formula, symmetry, system, method, remark, principal component of A(¹⁷⁷Hf) with the smallest absolute value [MHz], ¹⁷⁷Hf principal hyperfine coupling constant (middle by magnitude) [MHz], largest-magnitude principal value of the ¹⁷⁷Hf hyperfine tensor [MHz]
HfO2 (hafnium oxide), Pca21, "N_O–Al_Hf, charge -1, spin 1/2, on the O site with 3 Hf at a mean 2.10 Å, about C1 symmetry, nucleus: Hf with 6 O at 2.02 to 2.31 Å and 1 N at 2.22 Å, 2.22 Å from the atom with the most spin, mean of 2 alike", DFT-HSE06, the electron may be partly the host's own; the isotropic part lacks core polarization, -18.8, -20.0, -21.3
HfZrO4 (HZO), Pc, "Sr_Hf–N_O, polar orthorhombic phase, Hf and Zr in alternate (001) planes, charge 0, spin 1/2, on the O site with 2 Hf and 1 Zr at a mean 2.11 Å, about C1 symmetry, nucleus: Hf with 7 O at 2.03 to 2.37 Å, 3.0 Å from the atom with the most spin", DFT-HSE06, the isotropic part lacks core polarization, 8.35, 8.61, 13.3